Simulation summary

C (space group Fd-3m, cubic), Ir_{C} center, q = +1 by DFT (PBEsol) (remark: from a small supercell, whose images affect the defect strongly) → on-site IFC of Ir (isotropic) 53.3 eV/Å²